Simulation summary

formula; space group; case; theory; remark; result
monoclinic HfO2; P21/c; Si on Hf's site next to Si on Hf's site, charge +1, spin 1/2, about C1 symmetry, nucleus: O with 1 Si at 1.75 Å and 2 Hf at 2.27 to 2.59 Å, with the most spin; r2SCAN on HSE06 geometries; -; "oxygen-17 quadrupole coupling constant (QCC) 7.43 MHz; Voronoi spin population of the atom 0.489 electrons"
zircon (ZrSiO4); -; oxygen divacancy, charge -1, spin 1/2, about C2 symmetry, nucleus: O with 1 Si at 1.63 Å and 2 Zr at 2.14 to 2.27 Å, 4.03 Å from the atom with the most spin, mean of 2 alike; HSE06; "this charge is never the stable one; the sign means little, as η is near 1"; "oxygen-17 quadrupole coupling constant (QCC) -2.70 MHz; η_Q 0.95"